Simulation summary

1. W2MoGeSi5 [Cm], -1.5% uniaxial strain along [001]: SevenNet-0 (machine-learned potential) strain-induced change in total energy 1.429 meV atom⁻¹, stress along the uniaxial loading direction (positive for tension) -2.196 GPa
2. MoSSe, sheet, +2% uniaxial strain in its plane, at right angles to a shortest lattice vector, other dimensions held: Stillinger-Weber (force field) strain-induced change in total energy 3.711 meV atom⁻¹, in-plane uniaxial stress (+ tensile, − compressive) 1.956 N/m
3. SnGeSi2O8 [C2], +3% biaxial strain in the (001) plane: LDA (remark: doubtful: it includes the strain energy of another functional's geometry) strain-induced change in total energy 14.69 meV atom⁻¹
4. SnP2S6, 2D slab, biaxially strained in plane by +1%: SevenNet-l3i5 (machine-learned potential) strain-induced change in total energy 0.931 meV atom⁻¹, mean in-plane 2D stress (positive = tensile) 0.403 N/m
5. Al2GaInO6 [No. 8], -3% [100] uniaxial strain, lateral dimensions fixed: SevenNet-0 (machine-learned potential) strain-induced change in total energy 5.510 meV atom⁻¹, stress along the uniaxial loading direction (positive for tension) -5.263 GPa
6. Zn5MgO6 [No. 156], uniaxial [1-100] strain of -3%: rigid-ion Morse (force field) strain-induced change in total energy 3.253 meV atom⁻¹, stress along the uniaxial loading direction (positive for tension) -2.856 GPa
7. Mn4Na4PAs3 [No. 99], under biaxial strain of +0.8% in the (100) plane: SevenNet-l3i5 (machine-learned potential) strain-induced change in total energy 0.312 meV atom⁻¹, half-trace of the in-plane stress tensor (compression negative) 0.346 GPa
8. ReO3 [P6322], -3% biaxial strain in the (0001) plane: MACE-MPA-0 (machine-learned potential) strain-induced change in total energy 17.03 meV atom⁻¹, half-trace of the in-plane stress tensor (compression negative) -7.753 GPa
9. CdHgSSe [R3m], +1.6% uniaxial strain along [0001]: PET-OMAD-S (machine-learned potential) strain-induced change in total energy 1.289 meV atom⁻¹, stress along the uniaxial loading direction (positive for tension) 0.973 GPa
10. In4N2PSb [No. 8], under biaxial strain of +2% in the (001) plane: PET-OMat-S (machine-learned potential) strain-induced change in total energy 4.514 meV atom⁻¹, half-trace of the in-plane stress tensor (compression negative) 1.565 GPa
11. TiTaV2C4 [No. 13], under biaxial strain of -1.5% in the (100) plane: PBE (remark: doubtful) strain-induced change in total energy 8.625 meV atom⁻¹
12. Cd4SSe2Te [No. 8], -3% [010] uniaxial strain, lateral dimensions fixed: PET-MAD-S 1.6 (machine-learned potential) strain-induced change in total energy 6.099 meV atom⁻¹, stress along the uniaxial loading direction (positive for tension) -2.247 GPa
13. In5Sn [C2/m], +0.75% biaxial strain in the (010) plane: PET-OMat-S (machine-learned potential) strain-induced change in total energy 0.594 meV atom⁻¹, half-trace of the in-plane stress tensor (compression negative) 0.438 GPa
14. BN (boron nitride) [No. 194], (0001) in-plane biaxial strain of +2%, no out-of-plane cell relaxation: GFN1-xTB (tight binding) strain-induced change in total energy 23.44 meV atom⁻¹, half-trace of the in-plane stress tensor (compression negative) 19.44 GPa
15. Ti2ZrHfS8 [No. 35], under biaxial strain of +1% in the (001) plane: PBE strain-induced change in total energy 1.585 meV atom⁻¹, half-trace of the in-plane stress tensor (compression negative) 1.264 GPa
16. In5P2As3 [No. 44], (010) in-plane biaxial strain of +2%, no out-of-plane cell relaxation: PBE strain-induced change in total energy 8.437 meV atom⁻¹, half-trace of the in-plane stress tensor (compression negative) 2.281 GPa
17. HfWO5 [Pmn21], -1% biaxial strain in the (100) plane: PBE strain-induced change in total energy 3.109 meV atom⁻¹, half-trace of the in-plane stress tensor (compression negative) -3.219 GPa
18. NbPb2ScO6 [No. 25], uniaxial [010] strain of +0.5%: PBEsol strain-induced change in total energy 0.167 meV atom⁻¹, stress along the uniaxial loading direction (positive for tension) 0.872 GPa
19. FeCo [No. 8], +2.4% [100] uniaxial strain, lateral dimensions fixed: MEAM (force field) strain-induced change in total energy 5.710 meV atom⁻¹, stress along the uniaxial loading direction (positive for tension) 6.435 GPa
20. Ni3PtCo3W [No. 115], uniaxial [110] strain of +2%: EAM (force field) (remark: doubtful) strain-induced change in total energy 0.781 meV atom⁻¹, stress along the uniaxial loading direction (positive for tension) 1.044 GPa
21. TiSi [Cmmm], +0.5% biaxial strain in the (010) plane: MACE-MPA-0 (machine-learned potential) strain-induced change in total energy 0.300 meV atom⁻¹, half-trace of the in-plane stress tensor (compression negative) 0.627 GPa
22. AlBiSc2O6 [No. 146], [11-20], [0001] shear strain component = +2.25%: PBE strain-induced change in total energy 1.273 meV atom⁻¹, shear stress component 1.472 GPa
23. HgCdPCl [No. 25], under biaxial strain of -2.4% in the (010) plane: PBE strain-induced change in total energy 6.929 meV atom⁻¹, half-trace of the in-plane stress tensor (compression negative) -1.473 GPa
24. Ni3CoGeSi3 [No. 6], under biaxial strain of +2% in the (001) plane: MACE-MPA-0 (machine-learned potential) strain-induced change in total energy 7.221 meV atom⁻¹, half-trace of the in-plane stress tensor (compression negative) 4.501 GPa
25. Ge3Si3N8 [C2], -2% biaxial strain in the (010) plane: PET-OMat-S (machine-learned potential) strain-induced change in total energy 8.240 meV atom⁻¹, half-trace of the in-plane stress tensor (compression negative) -6.107 GPa
26. NbVO5 [Cc], +4.5% uniaxial strain along [001]: PBE strain-induced change in total energy 6.679 meV atom⁻¹, stress along the uniaxial loading direction (positive for tension) 4.038 GPa
27. Hf2BaSrO6 [No. 123], under biaxial strain of +1.6% in the (110) plane: PBE strain-induced change in total energy 6.856 meV atom⁻¹, half-trace of the in-plane stress tensor (compression negative) 4.817 GPa
28. Pb2BaAs2O8 [No. 1], under biaxial strain of -2% in the (010) plane: SevenNet-l3i5 (machine-learned potential) strain-induced change in total energy 3.693 meV atom⁻¹, half-trace of the in-plane stress tensor (compression negative) -1.861 GPa
29. NbTaLi2O6 [No. 146], +1.6% [11-20] uniaxial strain, lateral dimensions fixed: PET-MAD-S 1.6 (machine-learned potential) strain-induced change in total energy 1.724 meV atom⁻¹, stress along the uniaxial loading direction (positive for tension) 3.209 GPa
30. Ti2HfC3 [No. 12], uniaxial [100] strain of -2%: PBE strain-induced change in total energy 5.978 meV atom⁻¹, stress along the uniaxial loading direction (positive for tension) -8.089 GPa
31. Sn2Si2Ge3C [Cm], +3% biaxial strain in the (100) plane: PET-OMat-S (machine-learned potential) strain-induced change in total energy 15.04 meV atom⁻¹, half-trace of the in-plane stress tensor (compression negative) 3.464 GPa
32. B2 ZnAu, under biaxial strain of +2% in the (001) plane: PBEsol (remark: doubtful) strain-induced change in total energy -1.101 meV atom⁻¹